Computed values

| Compound | Symmetry | System | Theory | Remark | Result |
|---|---|---|---|---|---|
| ordered Ba<sub>0.25</sub>Sr<sub>0.5</sub>Ca<sub>0.25</sub>Te | P2/m | ε<sub>biax</sub> = +1% in the (100) plane | HSE06 hybrid DFT | - | calculated smallest direct gap 2.365 eV |
| ordered Hg<sub>0.5</sub>Zn<sub>0.5</sub>Te | R3m | - | r2SCAN meta-GGA | - | volume 31.9 Å³/atom |
| Heusler MnPd2Ge | Fm-3m | - | r2SCAN meta-GGA | - | density of states within about 0.2 eV of the Fermi level 0.418 states/eV per atom; mean Fermi velocity 7.151 10⁵ m/s; spin polarisation near the Fermi level -4.05 %; largest spin moment on one atom 4.199 μB |
| Sc2TiN2 | Immm | - | PET-OMat-S (machine-learned potential) | - | volume 13.1 Å³/atom |
| ZrZnGa<sub>2</sub> | P4/mmm | - | DFT (PBEsol) | without LO-TO splitting | highest zone-center phonon frequency 243 cm-1 |
| Sr<sub>2</sub>YS<sub>3</sub> | P-3m1 | same cell size and shape as Ca<sub>2</sub>YS<sub>3</sub> | r2SCAN meta-GGA | - | resistivity times mean free path, ρλ (along c) 106.3 10⁻¹⁶ Ω m² |
| Co<sub>5</sub>Al<sub>2</sub> | R-3m | - | DFT (PBEsol) | - | density 7.445 g/cm³; mean distance to the nearest neighbour 2.413 Å; lattice constant a 3.945 Å; lattice constant c 17.31 Å; mean distance from the Co site to its first shell of neighbours 2.550 Å |
| SrGa2S2Se2 | Cccm | - | r2SCAN+rVV10 | - | formation energy -1.33 eV/atom |
| CdPt<sub>5</sub>P | P4/mmm | - | DFT (PBEsol) | - | volume 15.4 Å³/atom |
| MgWRh<sub>2</sub> | P4/mmm | ε<sub>biax</sub> = +3% in the (100) plane | PET-OMAD-S (machine-learned potential) | - | energy relative to the unstrained cell 26.14 meV/atom; mean in-plane stress, positive in tension 9.085 GPa |
| In<sub>5</sub>GaAs<sub>3</sub>PSb<sub>2</sub> | P1 | ε<sub>biax</sub> = +2.4% in the (010) plane | optB86b-vdW | - | calculated band gap 0.00 eV |
| Ag<sub>2</sub>AuAsSe<sub>4</sub> | I-4 | - | HSE06 hybrid DFT | - | formation energy -0.08 eV/atom |
| TiIr<sub>2</sub>Al | Fm-3m | - | DFT (PBEsol) | - | volume 14.1 Å³/atom |
| davemaoite (CaSiO<sub>3</sub>) | Pm-3m | - | r2SCAN+D3(BJ) | without LO-TO splitting | highest zone-center phonon frequency 754 cm-1 |
| CdHg4S5 | I-4 | - | Stillinger-Weber (force field) | - | shear modulus (Hill average) 27.21 GPa; Young's modulus (Hill average) 71.89 GPa; elastic constant C11 98.81 GPa; elastic constant C12 48.92 GPa; elastic constant C13 53.10 GPa; elastic constant C33 94.74 GPa |
| BaSrRuCdO<sub>6</sub> | Cm | - | PBEsol+DMFT | - | largest lasting moment of a d shell in the paramagnet 1.479 μB; largest instantaneous moment of a d shell 2.121 μB |
| Y6Zn2AlIn3 | I4mm | - | SG4 | - | volume 23.9 Å³/atom |
| ordered Mg<sub>2</sub>Si<sub>0.5</sub>Ge<sub>0.5</sub>O<sub>4</sub> | P3m1 | - | PBEsol+D3(BJ) | doubtful: it includes the strain energy of another functional's geometry | formation energy -2.62 eV/atom |
| ordered In<sub>0.2</sub>Al<sub>0.8</sub>P | Imm2 | - | DFT (PBEsol) | without LO-TO splitting | highest zone-center phonon frequency 446 cm-1 |
| YCuIn5 | P4/mmm | - | DFT-LDA | without LO-TO splitting | highest zone-center phonon frequency 189 cm-1 |
| Cs<sub>2</sub>SiS<sub>3</sub> | C2/m | uniaxial strain ∥ [010]: -1.5% | SCAN+rVV10 | - | energy relative to the unstrained cell 0.982 meV/atom; uniaxial stress, positive in tension -0.626 GPa |
| ordered TiSnTe<sub>1.5</sub>S<sub>0.5</sub>Se<sub>2</sub> | P1 | [010], [001] shear strain component = +2.4% | PBEsol0 | - | calculated smallest direct gap 1.750 eV |
| BeCd<sub>3</sub>S<sub>2</sub>Se<sub>2</sub> | R3m | ε<sub>biax</sub> = +0.5% in the (10-10) plane | r2SCAN+rVV10 | - | energy relative to the unstrained cell 0.343 meV/atom; mean in-plane stress, positive in tension 0.462 GPa |
| SrCaNH | R3m | - | PET-OMAD-S (machine-learned potential) | - | formation energy -0.79 eV/atom |